We ran PBEsol on monoclinic SnAs<sub>4</sub>S<sub>7</sub> (space group No. 8) and found that its E<sub>form</sub> is -0.1 eV/atom. We ran vdW-DF3-opt1 on monoclinic Si<sub>3</sub>CN<sub>4</sub> (space group No. 6) (remark: doubtful: it includes the strain energy of another functional's geometry) and found that its E<sub>form</sub> is -0.5 eV/atom. We ran PBEsol+D3(BJ) on rhombohedral CaBiO<sub>3</sub> (space group No. 146) (remark: doubtful: it includes the strain energy of another functional's geometry) and found that its E<sub>form</sub> is -2.0 eV/atom. We ran vdW-DF3-opt2 on rhombohedral Ba<sub>2</sub>Pd<sub>6</sub>AlSb (space group No. 166) (remark: doubtful: it includes the strain energy of another functional's geometry) and found that its E<sub>form</sub> is -0.6 eV/atom. When tetragonal MnNiCu<sub>2</sub> (space group No. 119) is calculated with HSE06 (remark: doubtful: it includes the strain energy of another functional's geometry), the E<sub>form</sub> is -0.1 eV/atom. When BeCd2HgTe4 (space group I-42m) is calculated with r2SCAN, the E<sub>form</sub> is -0.4 eV/atom. When an atomically thin sheet of CdPbI4 (space group C2/m, #12) (layer number N = 1) is calculated with vdW-DF-cx (remark: doubtful: it includes the strain energy of another functional's geometry), the E<sub>form</sub> is -0.9 eV/atom. We ran LDA on monoclinic Cd<sub>5</sub>ZnS<sub>5</sub>Te (space group No. 8) (remark: doubtful: it includes the strain energy of another functional's geometry) and found that its E<sub>form</sub> is -0.6 eV/atom.